Calculated properties

α-cristobalite SiO2(101) with 4.9 single silanols per nm², reaction O-H* + B(NMe2)3 → O-B(NMe2)2* + HNMe2 (first ligand exchange), 1.63 nm² cell / HSE06-D3(BJ)//r2SCAN+rVV10 with a ωB97M-V cluster correction (remark: r2SCAN+rVV10 missed its lab check on barriers; a lower path may exist) / activation energy from the adsorbed state: 0.50 eV / relative energy of the TS (separated reactants = 0): -0.30 eV / reverse activation barrier Ea,r with respect to the adsorbed products: 0.47 eV / overall kinetic barrier (largest E_later − E_earlier over all pairs of states, counting desorption): 0.50 eV
Ge(111) with a monolayer of H (one on each outermost Ge atom), etch step (*Ge)SiH2(OH) → *GeH + SiH(OH)(g) (SiH(OH) leaving), cell area 1.25 nm² / HSE06-D3(BJ)//r2SCAN+rVV10 (remark: r2SCAN+rVV10 missed its lab check on barriers; the products lie above the transition state; the saddle covers only part of the step) / reaction barrier height: 2.11 eV / overall barrier height (greatest energy of any state above any preceding one, desorption steps included): 2.59 eV
β-Si3N4(0001) with surface group densities of 6.0 nm⁻² for NH2 and 6.0 nm⁻² for NH, etch step (*N)SiF3 + PF3(g) → *N(PF2) + SiF4(g) (PF3 breaking the last Si-N back bond; once the site has reacted with 2 HF), cell area 1.50 nm² / RPBE//r2SCAN+rVV10 (remark: r2SCAN+rVV10 missed its lab check on barriers) / activation energy from the adsorbed state: 2.30 eV / relative TS energy (separated reactants = 0): 2.44 eV / reverse activation barrier with respect to the adsorbed final state: 1.94 eV / overall barrier height (greatest energy of any state above any preceding one, desorption steps included): 2.44 eV